Calculated properties

Calculations on N on O's site with added H near the interface of amorphous HfO2 on amorphous In2O3 (0.6 Å into the amorphous In2O3 from interface 1) with DFT-HSE06 (remark: one site in one model; includes a wider rearrangement of the stack; a lower state of another sort isn't counted; the passivant doesn't stay bonded at the defect; an unsure charge correction; its depth differs with its charge; not checked against measurements) yield a binding energy (positive if bound) relative to interstitial H 4.9 Å into the amorphous In2O3, Fermi level at the VBM of amorphous In2O3 of -0.44 eV and an E_b (positive if bound) vs. interstitial H 4.9 Å into amorphous In2O3, E_F at mid-gap of amorphous In2O3 of -0.44 eV.